Simulation summary

crystal	symmetry	method	remark	energy of mixing ΔE_mix (reference states: Mn3GeC and Mn3SiC, both in space group I4/mcm) [meV atom⁻¹]
Mn6SiGeC2	I-42m	r2SCAN	doubtful	0.536